First-principles data

Q: What does r2SCAN+rVV10 give for the reaction BuNH2 → C4H10N* + H* (by C-H scission; BuNH2 = butylamine) on pristine Mo(110) (1.12 nm² supercell) (remark: this method missed its lab check on barriers)?
A: The activation energy from the adsorbed state is 0.62 eV and the TS energy relative to separated reactants is -1.05 eV.